Calculations on Cs2NaGdHF5 (Amm2) (site: Gd1) with r²SCAN+U ΔSCF yield a Stokes shift of Ce³⁺ of 0.32 eV.

With r²SCAN+U ΔSCF, we obtain for calcium scandium silicate garnet a Stokes shift of Ce³⁺ of 0.31 eV.

With r²SCAN+U ΔSCF, we obtain for BaSrSF2 (P3m1) a Stokes shift of Ce³⁺ of 0.31 eV.

With r²SCAN+U ΔSCF, we obtain for LaLuSiO5 (P21/c) a Stokes shift of Ce³⁺ of 0.60 eV.

Calculations on Gd2LuYSi2O10 (P-1) (site: Gd1) with r²SCAN+U ΔSCF yield a Stokes shift of Ce³⁺ of 0.70 eV.

With r²SCAN+U ΔSCF, we obtain for CaAl2O4 (P21/m) a Stokes shift of Ce³⁺ of 0.34 eV.

With r²SCAN+U ΔSCF, we obtain for LaAlBr6 (P-1) a Stokes shift of Ce³⁺ of 0.16 eV.

With r²SCAN+U ΔSCF, we obtain for Sr2LaAlO5 (P2_1/c) a Stokes shift of Ce³⁺ of 0.33 eV.